DFT results

## TaMo₂CN₂ (P3m1, no. 156)
LDA results
density of states within about 0.2 eV of the Fermi level: 0.346 states/eV per atom

## ordered Rb₀.₅K₀.₅PbAs (P3m1, no. 156)
M06-SX results
calculated band gap: 0.66 eV

## ordered Cs₂Se₀.₂₅S₀.₂₅Te₀.₅ (P2/m, no. 10), fixed Rb₈SeSTe₂ cell
HSE06 results
mean distance to the nearest neighbour: 3.469 Å
mean distance from the Cs site to its first shell of neighbours: 3.848 Å

## CS₂ (carbon disulphide) (Cmce, no. 64), biaxially strained by -2.4% in the (001) plane, cell otherwise fixed
r2SCAN+D3(BJ) results
onset of strong absorption (10 per μm): 3.314 eV
reflectance at 589 nm: 18.02 %
refractive index at 589 nm: 2.475
extinction coefficient at 589 nm: 0.000
refractive index at 193 nm: 1.234
extinction coefficient at 193 nm: 0.070